Computed values

* CuCl(110), ligand transfer Cl* + CF3COOH → CF3COO* + HCl, which hands CF3COO to a top Cu atom (originally bonded to 3 Cl), surface area of 1.60 nm² per cell: r2SCAN+rVV10 (remark: the ligand ends on another atom; the whole slab distorted, so it may not be the real surface) O-Cu distance in the product between the atoms that were meant to bond 4.11 Å